Computed values

| crystal | space group | system | theory | result | experiment |
|---|---|---|---|---|---|
| PtNi3Cu2 | P-3m1, No. 164 | - | r²SCAN+rVV10 | net magnetic moment 0.4 μB/atom | - |
| 21R-silicon carbide | - | at 8 GPa | GFN1-xTB (tight binding) | hole mass (harmonic mean over directions) 0.900 m_e | SiC (4H, P63mc) at ambient pressure: hole mass 1 m_e (density-of-states) |
| InAlB2As4 | I-42m | - | LAK | formation energy 0.0 eV/atom | - |
| MoRh2 | I4/mmm, No. 139 | - | MACE-MPA-0 (machine-learned potential) | bulk modulus 247 GPa | - |